Calculated properties

crystal, symmetry, functional, result, experiment
orthorhombic YbRbI3, Pnma, HSE06 hybrid DFT, calculated direct gap Eg^dir 3.13 eV, -
NaLa(CO3)2, Pmc21, PBE0, calculated direct gap Eg^dir 7.47 eV; theoretical density 3.88 g/cm^3; formation energy with respect to competing phases -19 meV per atom, -
RhP3H6, R-3c, HSE06 hybrid DFT, calculated direct gap Eg^dir 2.17 eV, -
rhombohedral S2O2Cl5, R3, r2SCAN+rVV10, calculated direct gap Eg^dir 2.70 eV, -
monoclinic AuNaSeS, Cm, HSE06 hybrid DFT, calculated direct gap Eg^dir 1.67 eV; theoretical density 5.52 g/cm^3; formation energy with respect to competing phases 28 meV per atom, -
tetragonal BaN6, I422, r2SCAN meta-GGA, calculated direct gap Eg^dir 4.47 eV, -
triclinic Tl2SiS3, P-1, HSE06 hybrid DFT, calculated direct gap Eg^dir 2.94 eV, band gap 2.6 eV
rhombohedral AlAc2YO6, R-3, HSE06 hybrid DFT, calculated direct gap Eg^dir 6.36 eV; theoretical density 8.19 g/cm^3; formation energy with respect to competing phases 67 meV per atom, -